Computed values

Sc6Al2N (Fm-3m), element: H by DFT-r2SCAN -> average binding energy per H atom in the voids 0.82 eV, volume expansion upon H insertion -0.3 %, energy of the H-filled structure relative to competing phases 73 meV atom⁻¹
hexagonal Ti3Se4(10-10)/4H SiC(11-20) stack by r2SCAN+rVV10 -> d_min (film–substrate) 2.02 Å, interface dipole Δ -1.54 eV
cubic Ti2ReCo (Fm-3m) by DFT-r2SCAN -> G 104 GPa, Young's modulus of elasticity 265 GPa
hexagonal Ca4Bi2O9 (P6_3/m) by DFT-r2SCAN -> magnetic moment per atom 0.00 Bohr magnetons per atom
Cmc21 Si2N2O(110) on Pna21 MgSiN2(010) by r2SCAN+rVV10 -> interface separation energy 3.96 J/m^2, d_min (film–substrate) 1.69 Å, interface dipole Δ 0.144 eV
orthorhombic Hf5ZnB8 (Pmma) by DFT-r2SCAN -> calculated density 11.28 g/cm³, decomposition energy (negative if stable) 3 meV atom⁻¹, cohesive energy Ec 6.87 eV atom⁻¹, DOS at EF 0.10 per eV per atom
fcc Pt(111)/hexagonal LaSeF(0001) interface by r2SCAN+rVV10 with HSE06 band edges (remark: this method failed a lab check: a barrier's change between two metals on one substrate) -> Ec − EF at the interface 0.730 eV, EF − Ev at the interface 1.72 eV
hexagonal AlB2(0001)/tetragonal SnO2(100) interface by r2SCAN+rVV10 with HSE06 band edges (remark: this method failed a lab check: a barrier's change between two metals on one substrate) -> Ec − EF at the interface -0.465 eV, EF − Ev at the interface 3.32 eV
monoclinic Al2Si3C4O (P2_1) by r2SCAN+rVV10 -> magnetic moment per atom 0.00 Bohr magnetons per atom
Pm-3m LaB6(111) on P21/c MoO2(100) by r2SCAN+rVV10 -> interface separation energy 1.88 J/m^2, d_min (film–substrate) 1.47 Å, work function of the film minus that of the substrate -0.355 eV
Cr(110)/single-layer PtSe2 junction by r2SCAN+rVV10 (remark: the sheet didn't stay whole) -> unrelaxed W_sep 2.24 J/m^2, out-of-plane spacing between the 2D layer and the electrode 2.17 Å, work function Φ of the contact 5.03 eV, shift of the vacuum level caused by the 2D overlayer 0.0483 eV
tetragonal Nb3Si(100)/hexagonal Na3Sb(10-11) interface by r2SCAN+rVV10 with HSE06 band edges (remark: this method failed a lab check: a barrier's change between two metals on one substrate) -> Ec − EF at the interface -0.347 eV, EF − Ev at the interface 1.24 eV
bcc W(100)/B2 TiTc(100) stack, lattice match 4 by r2SCAN+rVV10 -> interface separation energy 9.55 J/m^2, d_min (film–substrate) 2.64 Å, work function of the film minus that of the substrate 0.134 eV
monoclinic AlNbO4(20-1)/cubic SrN2O6(100) stack by r2SCAN+rVV10 -> interface separation energy 0.342 J/m^2, d_min (film–substrate) 2.27 Å, interface dipole Δ -0.129 eV
Fm-3m NaBr(100) on P-4m2 AlInP2(100) [zincblende (110)] by r2SCAN+rVV10 with HSE06 band edges -> valence band offset of the film with respect to the substrate -1.86 eV, conduction band offset of the film with respect to the substrate 1.29 eV
orthorhombic Ag3Sn(001)/rock-salt MgO(100) stack by r2SCAN+rVV10 -> d_min (film–substrate) 2.48 Å, interface dipole Δ 1.30 eV
trigonal GeO2(10-10)/trigonal GaPO4(10-10) stack, lattice match 2 by r2SCAN+rVV10 -> d_min (film–substrate) 1.78 Å
fcc Al(111)/C49 ZrSi2(021) stack by r2SCAN+rVV10 -> interface separation energy 2.01 J/m^2, d_min (film–substrate) 2.42 Å, work function of the film minus that of the substrate -0.801 eV
fcc Pt(100)/fluorite-type HgF2(111) stack, lattice match 3 by r2SCAN+rVV10 (remark: this method failed a lab check: work of separation) -> interface separation energy 1.24 J/m^2
Fm-3m Li2O(111) on F-43m GaN(111)A by r2SCAN+rVV10 -> interface separation energy 2.69 J/m^2, d_min (film–substrate) 1.86 Å, interface dipole Δ -2.25 eV
foordite SnNb2O6(100)/cubic ZrO2(110) heterointerface by r2SCAN+rVV10 with HSE06 band edges -> valence band offset of the film with respect to the substrate 1.48 eV, conduction band offset of the film with respect to the substrate -1.03 eV
tetragonal CsN3(100)/hexagonal MoS2(0001) heterointerface by r2SCAN+rVV10 with HSE06 band edges -> valence band offset of the film with respect to the substrate -0.291 eV, conduction band offset of the film with respect to the substrate 3.67 eV
Si0.03125Ge0.96875/Si0.4375Ge0.5625 on Si0.5Ge0.5(001) by HSE06 with spin–orbit coupling -> conduction band offset of the second layer with respect to the first layer -0.179 eV, valence band offset of the first layer with respect to the second layer 0.426 eV, computed bandgap of the first layer 0.719 eV, computed bandgap of the second layer 0.966 eV
Fm-3m BaO(100) on Fm-3m BaTe(100) by r2SCAN+rVV10 -> interface separation energy 0.412 J/m^2, d_min (film–substrate) 2.54 Å, interface dipole Δ -1.34 eV
Si0.03125Ge0.875Sn0.09375/Si on Si0.71875Ge0.28125(110) by HSE06 with spin–orbit coupling -> valence band offset of the first layer with respect to the second layer 1.08 eV, computed bandgap of the second layer 1.04 eV
monoclinic HfTi3Fe4Sb4 (Pm) by DFT-r2SCAN -> V/N 17.4 A^3/atom
junction between Al0.0625Ga0.9375As and In0.125Al0.875As0.0625P0.9375, strained to GaAs (001) by HSE06 with spin–orbit coupling -> conduction band offset of the second layer with respect to the first layer -0.243 eV, valence band offset of the first layer with respect to the second layer 0.817 eV, computed bandgap of the first layer 1.37 eV, computed bandgap of the second layer 1.95 eV
cubic OsSi(100)/cubic RuSi(100) heterointerface by r2SCAN+rVV10 with HSE06 band edges -> valence band offset of the film with respect to the substrate 0.183 eV, conduction band offset of the film with respect to the substrate 0.281 eV
cubic ZnS(110)/monoclinic Y2SiO5(20-1) heterointerface by r2SCAN+rVV10 with HSE06 band edges -> valence band offset of the film with respect to the substrate 1.77 eV, conduction band offset of the film with respect to the substrate -1.39 eV
Fm-3m SrF2(111) on P63/m Ca5P3O12F(11-20) by r2SCAN+rVV10 with HSE06 band edges -> valence band offset of the film with respect to the substrate -1.89 eV, conduction band offset of the film with respect to the substrate -0.368 eV
monoclinic HfO2(11-1)/monoclinic ZrSe3(101) heterointerface by r2SCAN+rVV10 with HSE06 band edges -> valence band offset of the film with respect to the substrate -2.73 eV, conduction band offset of the film with respect to the substrate 1.99 eV
MAX-phase Ti2AlN(0001)/monoclinic AlGa3N4(010) [wurtzite (11-20)] stack by r2SCAN+rVV10 (remark: this method failed a lab check: work of separation) -> interface separation energy 3.34 J/m^2